Task: estimate the r²SCAN ΔSCF on r²SCAN+rVV10 geometries result for a surface Ir atom (bonded to 9 Ir, and to S of the adsorbate; 0.1 Å above the adsorbate-free surface's top heavy atom) beside intact adsorbed H2S on adsorbate-free Ir (111) facet (0.98 nm⁻² coverage) (remark: at best metastable, as a reacted form is lower).
Answer: Ir 4f7/2 binding energy (referenced to the Fermi level, calibrated to one measured line) 60.69 eV, binding energy offset of the iridium 4f7/2 photoemission peak from the substrate's own peak -0.12 eV, initial-state part of BE(Ir 4f7/2) − BE(substrate Ir 4f7/2) -0.28 eV and ΔBE_final(Ir 4f7/2) vs. substrate peak 0.16 eV